Calculated properties

Q: What does r²SCAN+rVV10 give for a self-trapped hole (STH) in AgMg2InTe4 (I-42m) (remark: no self-trapped carrier was found)?
A: The trapping energy is 0.00 eV.